DFT results

crystal; space group; system; theory; remark; result
thallium copper selenide (TlCuSe); P4/nmm, no. 129; -; r²SCAN+rVV10; -; volume 22.3 Å³ per atom
Sr3Mg2Cu2As4; P-3m1; -; LDA+SOC; without LO-TO splitting; top optical phonon 297 cm⁻¹
Pt-Cu compound PtCu3; P63/mmc, no. 194; -; PET-OMAD-S (machine-learned potential); -; volume 12.3 Å³ per atom
W2CrS4Se2; P3m1, no. 156; -; r²SCAN+rVV10; -; theoretical smallest direct gap 0.836 eV
zinc silicide (Zn2Si); Fm-3m, no. 225; -; LDA; -; bulk modulus 89 GPa
SbSO; I4/mmm; +1% uniaxial strain along [110]; HSE06; -; "energy relative to the unstrained cell 1.083 meV/atom; uniaxial stress, positive in tension 1.988 GPa"
Ti-Ta-Cr compound TiTaCr4; F-43m, no. 216; +2% (110) biaxial strain; r²SCAN+rVV10; -; volume 13.6 Å³ per atom
cesium sodium cadmium sulfide (CsNaCdS2); I-4m2, no. 119; -; LDA; without LO-TO splitting; top optical phonon 302 cm⁻¹
Mg2Cd3S4Te; R3m, no. 160; keeping the Mg2Zn3S4Te lattice; PBEsol; -; lowest optical phonon at the zone centre (negative if imaginary) -29.10 cm⁻¹
barium strontium magnesium oxide (BaSrMg3O5); Imm2, no. 44; -; PBEsol; doubtful: the cell and its end members may not have kept one structure; energy of mixing from Sr2Mg3O5 and Ba2Mg3O5 in the Immm structure 9.901 meV/atom
CdGeAsSb; Cc, no. 9; -; HSE06; -; theoretical band gap 0.30 eV
Ga2AlP2As; P-3m1, no. 164; -; PBEsol; -; bulk modulus 95 GPa
potassium silver telluride (KAgTe); P4/nmm, no. 129; -; TPSSh; -; theoretical smallest direct gap 1.484 eV
Li2MgGeTe4; I-4; -; PET-MAD-S 1.6 (machine-learned potential); -; "elastic constant C44 15.48 GPa; Poisson's ratio (Hill average) 0.314; longitudinal speed of sound in a polycrystal 3.129 km/s; transverse speed of sound in a polycrystal 1.631 km/s; elastic Debye temperature 172.5 K"
La-Ag-Al compound LaAg2Al2; I4/mmm, no. 139; -; SCAN+rVV10; -; volume 20.9 Å³ per atom
hexagonal molybdenum phosphide; -; -; PBEsol; -; "density of states within about 0.2 eV of the Fermi level 0.387 states/eV per atom; mean Fermi velocity 6.274 10⁵ m/s"